DFT results

tetragonal CaPd2P2 (I4/mmm), orientation-averaged, single crystal, diffuse surface scattering (p = 0) | r2SCAN + a Boltzmann size-effect model (remark: not checked against measurements; its bulk resistivity comes from a calculation that missed its lab check) | thin-film resistivity at 295 K (5 nm thick) 39.7 μΩ cm | thin-film resistivity at 295 K (10 nm thick) 32.2 μΩ cm | thin-film resistivity at 295 K (20 nm thick) 28.2 μΩ cm | thin-film resistivity at 295 K (50 nm thick) 25.8 μΩ cm
ZnInGaO4 (R3m), interstitial F, ordered model, charge -1, no free-carrier scattering, 1e20 defects/cm³ | HSE06 (partly with r2SCAN force constants) + T-matrix and Boltzmann transport (remark: the same calculation in r2SCAN missed its lab check on dopants that give free carriers; the defect's scattering is probably a little low; the real, disordered material conducts heat much less well) | mean phonon-defect scattering rate from the force-constant change alone (0.5 THz) 0.024 ns⁻¹ | mean phonon-defect scattering rate from the force-constant change alone (1 THz) 0.38 ns⁻¹ | mean phonon-defect scattering rate from the force-constant change alone (1.5 THz) 1.9 ns⁻¹ | mean phonon-defect scattering rate from the force-constant change alone (2 THz) 8.2 ns⁻¹ | mean phonon-defect scattering rate from the force-constant change alone (3 THz) 49 ns⁻¹ | mean phonon-defect scattering rate from the force-constant change alone (4 THz) 42 ns⁻¹